First-principles data

Task: estimate the r2SCAN on HSE06 geometries result for manganese substituting for gallium (Mn(Ga)) in wurtzite GaN (P6_3mc, no. 186) (charge +1, spin 3/2, about Cs symmetry, nucleus: Ga with 4 N at 1.93 to 2.00 Å, 3.2 Å from the atom with the most spin, mean of 2 alike).
Answer: ⁶⁹Ga quadrupole coupling constant 15.6 MHz and Voronoi spin population of the atom 0.011 electrons

Q: What does ωB97M-V//ωB97X-D3(BJ) give for the reactant complex of the gas-phase oxidative addition Pt(acac)2 + CH3OH → PtH(CH3O)(acac)2 (singlet; acac: acetylacetonate) (remark: not checked against measurements)?
A: The relative enthalpy ΔH at 298 K (isolated reactants taken as zero) is -29.4 kJ/mol.

Q: What does rev-vdW-DF2 with HSE06 band edges give for Pt on Si's site in HfSiO4 (I41/amd) (with the pure elements as reservoirs) (remark: not checked against measurements)?
A: The formation energy ΔEf with the Fermi level at the center of the bandgap is 10.59 eV and the stable charge state q at midgap EF is -1 e.

Q: What does hybrid DFT (HSE06) give for a tantalum–lutetium defect pair (Ta(Hf)–Lu(Hf)) in monoclinic HfO2 (P2_1/c, no. 14) (charge +1, spin 1/2, about C1 symmetry, nucleus: O with 1 Ta at 1.91 Å, 1 Hf at 2.19 Å and 1 Lu at 2.20 Å, 2.85 Å from the atom with the most spin)?
A: The ¹⁷O A-tensor eigenvalue of smallest magnitude is -0.79 MHz, the ¹⁷O principal hyperfine coupling constant (middle by magnitude) is -1.11 MHz, the ¹⁷O A-tensor eigenvalue of largest magnitude is -14.7 MHz and the core contribution to the ¹⁷O Fermi contact term is 3.73 MHz.